Simulation summary

SnS-structured monolayer SnSe, initially polar structure relaxed at +2% zigzag strain and fixed armchair cell length by HSE06 on r²SCAN+rVV10 geometries (remark: not checked against measurements) → in-plane 2D polarization 295 pC/m, effective charge of a metal atom over its polar displacement 4.6 e
an SnS-type monolayer of GeS, at -1% biaxial strain, relaxed from a polar start by HSE06 on r²SCAN+rVV10 geometries (remark: not checked against measurements) → in-plane 2D polarization 551 pC/m, effective charge of a metal atom over its polar displacement 4.1 e
2D SnS (monolayer, SnS prototype), initialized with a polar distortion and relaxed by PBEsol in Quantum ESPRESSO on VASP's geometries (remark: not checked against measurements) → in-plane 2D polarization 138 pC/m